compound & space group & case & theory & remark & result \\
\hline
amorphous In-Ga-Zn-O (In:Ga:Zn = 2:1:1) & - & O atom (bonded to 1 In, 1 Ga and 1 Zn at 1.78 to 2.06 Å), defect-free, quenched sample 5 & r2SCAN & such values missed their lab check; a learned potential made the glass & C_Q(¹⁷O) 5.56 MHz; EFG tensor asymmetry 0.68 \\
gas-phase reaction AlH2(vinyl) → AlH3 + C2H2 & - & - & ωB97M-V//PBE0-D3(BJ) & not checked against measurements & enthalpy of reaction at 298 K 185.1 kJ mol⁻¹; Gibbs energy change on reaction at 298 K and 1 bar 149 kJ mol⁻¹; Gibbs energy change on reaction at 500 K and 1 bar 125 kJ mol⁻¹; Gibbs energy change on reaction at 700 K and 1 bar 100 kJ mol⁻¹ \\
Si-O bond-breaking step in wet etching of low-k SiCOH (modeled by the Si(CH$_3$)(OH)$_2$-OSiH$_3$ cluster) by aqueous OH⁻ & - & 3 further explicit waters, etchant at 1 mol/L, associative path & ωB97M-V/C-PCM//B3LYP-D4 & this method missed its lab check; the change with temperature is unreliable & log10 of the Eyring rate constant per bond (s⁻¹) at 80 °C and 1 M etchant 4.1 \\
reaction AlH(hfac)* → Al(hfac)* + H* on Al-terminated θ-CuAl2(001) & - & hfac: hexafluoroacetylacetonate & optB88-vdW//rev-vdW-DF2 & this method puts whole depositions too far uphill & Δ$_r$E for separately adsorbed species 0.78 eV \\
H-terminated Si$_{0.5}$Ge$_{0.5}$(100)-(2×1) (one H per dimer atom) & - & reaction Si2H6 → SiH2(SiH3)* + H* (opening one of the surface's Si-Ge bonds), 1.22 nm² cell & r²SCAN+rVV10 & one random arrangement of the alloy & r(Si–Ge) for the bond formed, product structure 2.39 Å; r(H–Si) for the bond formed, product structure 1.49 Å \\
an isolated pair of neutral Li and Fe atoms & - & lowest electronic state found, classical scattering by the repulsive part of the potential, by centre-of-mass energy & scalar-relativistic PBE0 & not checked against measurements & cross section for momentum transfer at an energy of 100 eV 1.45 Å²; cross section for momentum transfer at an energy of 300 eV 0.729 Å²; cross section for momentum transfer at an energy of 1000 eV 0.298 Å²; cross section for momentum transfer at an energy of 3000 eV 0.113 Å² \\
amorphous InGaZnO4 & - & O atom (neighbours Zn at 1.95 Å (which has 5 O), In at 2.10 Å (6 O), In at 2.10 Å (5 O); H at 2.25 Å; 2.25 Å from the defect) at an O vacancy holding one H (charge -1; as H on metal; the missing O was bonded to 3 In and 1 Zn; nearest metals Zn at 1.6 Å, In at 1.9 Å, In at 2.4 Å, In at 2.4 Å and Ga at 3.5 Å) & HSE06 on r²SCAN geometries & such values missed their lab check; a learned potential made the glass; metals trap two of the electrons, and in HSE06 such forms are almost never as stable as charge +1 & C_Q(¹⁷O) 4.32 MHz; EFG tensor asymmetry 0.39 \\
Mg+Ta co-substituted AlN in the zinc blende structure (cation site fractions: Mg 33.3%, Ta 16.7%) & - & stress-free, one quasi-random Al24Mg16Ta8N48 cell & PBEsol & not checked against measurements & total energy relative to the wurtzite structure 84.6 meV per formula unit \\
cubic boron monoarsenide & - & H$_{\mathrm{i}}$, in its lowest form at each charge & HSE06 & not checked against measurements & ε(0/-1) − E$_{VBM}$ at ΔV/V = -1.5% (hydrostatic) 0.928 eV; ε(0/-1) − E$_{VBM}$ at ΔV/V = +1.5% (hydrostatic) 0.990 eV; (0/-1) transition level above the valence band maximum under -2% biaxial (001) in-plane strain, for the lowest-energy orientation 0.792 eV; (0/-1) transition level above the valence band maximum under +2% biaxial (001) in-plane strain, for the lowest-energy orientation 0.832 eV; (0/-1) charge transition level above the VBM at -1% strain under uniaxial stress along [110], most favorable defect orientation 0.899 eV; (0/-1) charge transition level above the VBM at +1% strain under uniaxial stress along [110], most favorable defect orientation 0.953 eV \\
e + CuF(OH) → OH + CuF+ + 2e (dissociative ionization, gas phase) & - & - & B2GP-PLYP-D3(BJ)//ωB97X-D3(BJ) & not checked against measurements & E$_{th}$ (thermochemical, 0 K) 13.16 eV \\
gas-phase dissociative electron attachment e⁻ + WEtF5 → WEtF4 + F⁻ & - & - & ωB97M-V//ωB97X-D3(BJ) & not checked against measurements & E$_{th}$ (thermochemical, 0 K) 0.83 eV \\
amorphous phase of ZrO$_2$ & - & one He atom & r²SCAN on r²SCAN+rVV10 geometries & not checked against measurements; a learned potential made the glass & energy of solution at the energetically preferred site (w.r.t. the free gas, negative means bound, median of 5 model cells) 0.24 eV \\
Mn5Si3-type pentatitanium trisilicide & - & r2SCAN structure & PBEsol & - & ρλ along the a axis at constant λ 26.3 ×10⁻¹⁶ Ω m²; ρ₀λ product along c (constant mean free path approximation) 16.4 ×10⁻¹⁶ Ω m²; ρλ product (constant mean free path, from the direction-averaged conductivity) 21.9 ×10⁻¹⁶ Ω m² \\
LiRhIn2 & Fm-3m & - & TASK & not checked against measurements & product of bulk resistivity and electron mean free path, ρ₀λ, for constant mean free path 9.46 ×10⁻¹⁶ Ω m² \\
Ni$_2$Al$_3$ & #164 & Al randomly substituted for Ni, 3.0 per 100 lattice sites, or 8% of the Ni sites, atoms at rest, averaged over directions & LDA + Kubo-Greenwood on PBEsol geometries & not checked against measurements; the extrapolation to zero broadening is over 20% unsure & residual (zero-temperature) resistivity 15.3 micro-ohm cm; ratio of residual resistivity ρ$_0$ to defect content 5.1 μΩ cm per % of sites \\
the aqueous equilibrium [NbO(OH)3(H2O)2] + NO3⁻ + H⁺ ⇌ [NbO(NO3)(OH)2(H2O)2] + H2O & - & ligand, in any protonation state: nitrate & PBE0-D3(BJ)/SMD//B3LYP-D4 with 12 explicit outer waters & not checked against measurements, and ωB97M-V/SMD's mean absolute error on binding constants is 1.8 log units & log K at 25 °C 2.6 \\
clean Zr-terminated Zr$_2$Si(101) surface (CuAl$_2$-type structure) & - & cut with its top layer 0.38 Å above the next (Si) layer, primitive surface cell & r²SCAN + Boltzmann transport & this method missed its lab check on pure metals & 1 - p (0 for a specular surface) 0.673; one surface's contribution to (ρ − ρ$_0$)d in a thick film, averaged over all current directions 36.74 μΩ cm nm; Δρ·d per surface, thick-film limit, I ∥ [010] 27.23 μΩ cm nm; Δρ·d per surface, thick-film limit, I ∥ [10-1] 46.63 μΩ cm nm; drift-momentum loss fraction 1 − p on electron scattering, as calculated before relaxation (specular = 0) 0.689; resistivity increase due to surface scattering times film thickness, per surface, for thick films with specularity set to zero 54.57 μΩ cm nm \\
bare W(110) vs. amorphous Si$_3$N$_4$ (4.3 nm⁻² NH$_2$, 4.3 nm⁻² NH) & - & initial uptake of MoCl5 after the inhibitor iodoethane (100 Pa; a full layer wherever it stays), precursor at 10 Pa & transition-state theory on r²SCAN+rVV10 (no better than guessing on published processes) & this method missed its lab check on sticking probabilities; first steps on ideal surfaces, not a film's selectivity; one patch of a glass that a learned potential made; the limits are for a further step that takes 1 s or no time; the slab has a lower form; this approach missed its lab check on selectivity; uptake on Si3N4 may be too high; uptake on W(110) is rough & lower limit of log_10[R$_{uptake}$(W(110))/R$_{uptake}$(Si$_3$N$_4$)] at 550 °C -2.7; upper bound for the uptake rate on W(110) relative to that on Si$_3$N$_4$, as log10, at 550 °C 0.5 \\
Li2BaMg2Ge2 & R-3m & r2SCAN structure & LAK + Boltzmann transport with a constant relaxation time & the same calculation in r2SCAN missed its lab check on Hall coefficients for a constant mean free path; its Fermi surface is small, so slight doping could change this greatly & ordinary low-field Hall coefficient R$_H$ for B ∥ a at 295 K (negative for electrons) -259 ×10⁻¹⁰ m³/C; normal Hall coefficient at 295 K in a weak magnetic field parallel to c (negative for n-type conduction) 398 ×10⁻¹⁰ m³/C; 295 K ordinary Hall coeff. (low field, avg. over directions, − for electrons, + for holes) -40.0 ×10⁻¹⁰ m³/C \\
the gas-phase oxidative addition MoCp(CO)(NO) + NH3 → MoH(NH2)Cp(CO)(NO) & - & - & transition-state theory with Eckart tunneling on r²SCAN-D4//ωB97X-D3(BJ) (ωB97X-V for some structures) & the same calculation in ωB97M-V missed its lab check on rates; may be far slower at low pressure; the pair may be trapped as a complex & log₁₀ of the second-order rate constant (cm³ molecule⁻¹ s⁻¹) in the infinite-pressure limit at 100 °C -12.2; log₁₀ of the second-order rate constant (cm³ molecule⁻¹ s⁻¹) in the infinite-pressure limit at 200 °C -12.4; log₁₀ of the second-order rate constant (cm³ molecule⁻¹ s⁻¹) in the infinite-pressure limit at 300 °C -12.6; log₁₀ of the second-order rate constant (cm³ molecule⁻¹ s⁻¹) in the infinite-pressure limit at 400 °C -12.6 \\
Cl substituting for Al at the coincidence interface of Al-terminated θ-CuAl2(001) with TiN(001) & - & one solute atom per 0.72 nm², matched at 1:4 surface cells, rotated by 0°, TiN strained by 0.3% and 0.3% & PBEsol & the same calculation in r2SCAN missed its lab check; an idealized interface, with no sites tried inside the TiN & change in ideal work of separation per segregant atom, Rice-Wang thermodynamic model, segregant on the TiN fracture surface (negative if embrittling) -1.89 eV \\
substitutional Al on the In site near the amorphous Al$_2$O$_3$/bixbyite In$_2$O$_3$(001) interface & - & 6.6 Å into the bixbyite In2O3 from interface 1 & HSE06 & one site in one model; shallow levels aren't counted & energetically favored charge state for a Fermi energy at the top of the bixbyite In$_2$O$_3$ valence band 2 e; equilibrium charge state (E$_F$ at the CBM of bixbyite-type In$_2$O$_3$) 0.00 e \\
gaseous Ga(OAc)3⁻ & - & doublet, rearranged, anion of: tris(acetato)gallium & ωB97X-D3(BJ) & - & Hirshfeld partial charge on gallium 0.41 e; spin population (Hirshfeld) of the gallium atom 0.72 \\
amorphous SiCN:H with a hydrogen content of 21 at.% (simulation cell Si$_{46}$N$_{32}$C$_{26}$H$_{28}$) & - & one NH3 molecule, at one cell's lowest site, centred 0.4 Å from the nearest atom of the undisturbed glass, closest contact N to Si 1.86 Å & r²SCAN+rVV10 & not checked against measurements; the glass is a bond-switching model; bonds of the glass change; for the intact gas, which may also react with the glass; counted from a lower form of the glass & insertion energy (from the gas phase, negative when bound) -1.81 eV; ΔZPE of dissolution 0.15 eV \\
Ru (0001), bare & - & reaction CF3C2H4SH → C3H4F3S* + H* (by C-H scission), 1.01 nm² cell & r²SCAN+rVV10 & - & C–H separation at the saddle point for the bond that breaks 1.44 Å; lower limit of the transition-state imaginary frequency 909 cm⁻¹ \\
wet-etch step in which aqueous HF$_2$⁻ breaks the Si-O bond of the SiO$_2$ cluster model Si(OSiH$_3$)$_3$-OH & - & 3 further explicit waters, etchant at 1 mol/L, associative path & ωB97M-V/SMD//B3LYP-D4 & this method missed its lab check & ΔG(separated reactants → product complex) at 25 °C -4.0 kJ mol⁻¹ \\
the reaction CH3Cl* → CH3* + Cl* on Sc/Si-terminated ScSi(010) (axes c < a < b) & - & - & rev-vdW-DF2 & not checked against measurements; the program warned about an electronic state & Δ$_r$E for separately adsorbed species -2.65 eV \\
osmium (Os) & #194 & freestanding [0001]-oriented nanowire, 1 nm in diameter,, 24 atoms per repeat, 300 K, current along the wire & r2SCAN & not checked against measurements; magnetic here, unlike the bulk, perhaps spuriously; functionals differ widely on its moments & ballistic conductance G$_b$ with E$_F$ shifted by -0.2 eV 11.9 G₀; ballistic conductance G$_b$ with E$_F$ shifted by -0.1 eV 8.45 G₀; ballistic conductance G$_b$ with E$_F$ shifted by +0.1 eV 9.86 G₀; ballistic conductance G$_b$ with E$_F$ shifted by +0.2 eV 11.0 G₀ \\
unsupported (111) nanosheet comprising 8 cationic layers of orthorhombic Pca21-Hf$_{0.5}$Zr$_{0.5}$O$_2$ & - & polar axis c, Hf and Zr in alternate planes, with 1 × (OH⁻ added on the positive face and H⁺ added on the negative face) per 45 Å² cell & r²SCAN+rVV10 & not checked against measurements & mean cation–O bond length for 2-coordinate O on the negatively polarized surface 2.00 Å; mean atoms-in-molecules (AIM) charge per O atom bonded to 2 cations at the negative (P−) polar face -1.27 e; mean cation–O bond length for 3-coordinate O on the negatively polarized surface 2.15 Å; mean atoms-in-molecules (AIM) charge per O atom bonded to 3 cations at the negative (P−) polar face -1.34 e; mean cation–O bond length for 4-coordinate O on the negatively polarized surface 2.18 Å; mean atoms-in-molecules (AIM) charge per O atom bonded to 4 cations at the negative (P−) polar face -1.33 e \\
oxidative addition reaction [Cu(acac)] + H$_2$ → [CuH$_2$(acac)] in the gas phase & - & acac: acetylacetonate & PW6B95-D3(BJ)//ωB97X-D3(BJ) & the same calculation in ωB97M-V missed its lab check on transition metals' reaction enthalpies; a species has a lower, rearranged form; a species is a high-lying triplet, not what would really form & ΔH$_{rxn}$ at 298 K 244.3 kJ mol⁻¹ \\
single Sn adatom on a free-standing pristine GaS monolayer & - & - & r²SCAN+rVV10 & not checked against measurements; assumes that the spin changes freely & penetration barrier through the sheet from the landing site 1.97 eV \\
free pair of neutral yttrium and palladium atoms & - & lowest electronic state found & scalar-relativistic r²SCAN & - & relative energy E$_{rel}$ of the second-lowest vs. the lowest electronic configuration found at 0.7 Å 0.60 eV; relative energy E$_{rel}$ of the second-lowest vs. the lowest electronic configuration found at 0.8 Å 0.37 eV; relative energy E$_{rel}$ of the second-lowest vs. the lowest electronic configuration found at 0.9 Å 0.50 eV; relative energy E$_{rel}$ of the second-lowest vs. the lowest electronic configuration found at 1 Å 0.49 eV; relative energy E$_{rel}$ of the second-lowest vs. the lowest electronic configuration found at 1.1 Å 0.42 eV; relative energy E$_{rel}$ of the second-lowest vs. the lowest electronic configuration found at 1.2 Å 0.29 eV \\